First-principles data

Formula, Case, Method, Remark, ⁷¹Ga NMR quadrupolar coupling parameter C_Q [MHz]
amorphous oxide of Ga and Zn in the atomic ratio 5:1, "Ga atom (bonded to 4 O; 3.33 Å from the defect) at interstitial H (charge -1; as a hydroxyl; nearest metals Ga at 2.3 Å, Ga at 2.4 Å, Ga at 2.4 Å, Ga at 2.9 Å and Ga at 3.0 Å)", HSE06 on r²SCAN geometries, "such values missed their lab check; a learned potential made the glass; metals trap two of the electrons, and in HSE06 such forms are almost never as stable as charge +1", 18.1